Simulation summary

| Compound | Space group | Case | Theory | Result |
|---|---|---|---|---|
| In<sub>3</sub>Al<sub>5</sub>PAs<sub>7</sub> | Pm, #6 | - | HSE06 | calculated largest energy gap near the Fermi level 1.884 eV; calculated highest occupied to lowest unoccupied eigenvalue gap 1.884 eV |
| HfGeO4 | I41/a | Br substituting for O, 1 in 16 | DSH | calculated largest energy gap near the Fermi level 2.883 eV; calculated highest occupied to lowest unoccupied eigenvalue gap 2.267 eV; cell spin magnetic moment 1 μ_B; maximum local spin moment 0.361 μ_B |
| ScTeI | - | Bi substitutional on Te (Bi<sub>Te</sub>) in a sheet, 1 of 12 replaced | r2SCAN | calculated largest energy gap near the Fermi level 0.734 eV; calculated highest occupied to lowest unoccupied eigenvalue gap 0.000 eV |
| Sn<sub>2</sub>Pt<sub>2</sub>S<sub>7</sub>Te | Cm, #8 | - | GW (G0W0 from r2SCAN) | calculated largest energy gap near the Fermi level 1.372 eV; calculated highest occupied to lowest unoccupied eigenvalue gap 1.372 eV |